DFT results

the gas-phase protolysis MoF6 + HBr → MoBrF5 + HF was studied in ωB97X-D3(BJ), where its Mo-F distance (reacting bond in the first reactant) equals 1.82 Å, its Mo-F Mayer bond order (reacting bond in the first reactant) equals 0.97, its Hirshfeld charge on the Mo in the first reactant equals 1.15 e, its H-Br distance (reacting bond in the second reactant) equals 1.42 Å and its H-Br Mayer bond order (reacting bond in the second reactant) equals 0.99. the product complex (PC) for the ligand exchange MoF5(g) + TiCl4(g) → MoClF4(g) + TiCl3F(g) (doublet state) was studied in ωB97X-D3(BJ), where its Mo-F distance (bond that the reaction breaks) equals 2.02 Å, its Mo-F Mayer bond order (bond that the reaction breaks) equals 0.42, its Ti-Cl distance (bond that the reaction breaks) equals 2.41 Å, its Ti-Cl Mayer bond order (bond that the reaction breaks) equals 0.62, its Mo-Cl distance (bond that the reaction forms) equals 2.48 Å and its Mo-Cl Mayer bond order (bond that the reaction forms) equals 0.62. Within ωB97X-D3(BJ), a ligand-transfer intermediate in the gas-phase reaction Mo(CH3)3F3 + Al(CH3)3 → Mo(CH3)4F2 + Al(CH3)2F (spin multiplicity 1, containing both the breaking and the forming bonds) is found to have a Mo-F distance (bond that the reaction breaks) of 2.21 Å, a Mo-F Mayer bond order (bond that the reaction breaks) of 0.29, a Al-C distance (bond that the reaction breaks) of 2.16 Å, a Al-C Mayer bond order (bond that the reaction breaks) of 0.47, a Mo-C distance (bond that the reaction forms) of 2.42 Å and a Mo-C Mayer bond order (bond that the reaction forms) of 0.65.